Simulation summary

- InMe3 adsorbed on TiN(111), with a full layer of O in the places of the next N, and H on one O in three, molecular adsorption, coverage 1.08 nm⁻²: r2SCAN+rVV10 (remark: an idealized termination) adsorption-induced deformation energy of the surface 0.10 eV, energy cost of distorting the adsorbate from its free geometry to its adsorbed geometry 0.28 eV, ΔE_int of the deformed adsorbate and slab -1.66 eV, nonlocal vdW term of the adsorption energy -0.46 eV
- monoclinic hafnium oxide, vacancy-hydrogen pair (v_O–H_i), charge -2, at a 4-fold site of O, C1 symmetry, local vibrational mode: the 3rd highest of 3: HSE06 at r2SCAN's lattice (remark: may lie within the host's longitudinal optical band) harm. freq. 898 cm-1